Calculated properties

Ni9Co2Fe [P4/mmm, tetragonal], under 4 GPa by EAM (force field) => bulk elastic modulus 191 GPa
InPt6Fe [P4/mmm, tetragonal] by PBEsol (remark: doubtful) => magnetocrystalline anisotropy energy (positive for an easy axis) -0.125 meV atom⁻¹, E_MCA/V (easy axis positive) -1.320 MJ/m³
MnGeO2 [Cmc21], +1% biaxial strain in the (010) plane by r²SCAN+rVV10 => longest Ge–neighbour distance in the first coordination sphere 1.909 Å, εzz (z normal to the (010) plane) -0.959 %
Ag2S3 [R-3m] by PET-MAD-S 1.6 (machine-learned potential) (remark: doubtful: it includes the strain energy of another functional's geometry) => ΔEf 0.2 eV/atom
ordered PbS0.25Se0.5Te0.25 [R3m, rhombohedral], R3m site ordering, fraction of unlike pairs = 10% by r²SCAN => atomic volume 30 Å^3/atom
monoclinic calcium pyroniobate by LDA => calculated direct gap Eg,dir 3.137 eV
SrAl2S4 [I422] by r²SCAN => directional harmonic mean hole mass ⟨1/mh*⟩⁻¹ 1.381 m0
IrCsS2 [P6_3/mmc, hexagonal] by BEEF-vdW => θD^el 272.9 K
MgBe2Zn2S5 [R3m], -1% biaxial strain in the (10-10) plane by PBEsol => atomic volume 18 Å^3/atom
HgPdCs2Br6 [I4/mmm, tetragonal], -2% [100] uniaxial strain by GW (G₀W₀@PBEsol) => calculated VBM–CBM gap 2.2 eV
NbCsS2 [P-6m2, hexagonal] by PET-OMat-S (machine-learned potential) (remark: without LO-TO splitting) => highest phonon wavenumber at q = 0 (without LO–TO splitting) 361 1/cm
Ba2MgAgAl4 [C2/m] by PBEsol => calculated VBM–CBM gap 0.0 eV